Calculated properties

Calculations on boron at an interstitial site in 4H-carborundum (space group P6_3mc, No. 186) with DD-RSH-CAM (remark: a lower state may be missing; this method missed its lab check) yield a highest stable charge of 3 e and a lowest stable charge of -1 e.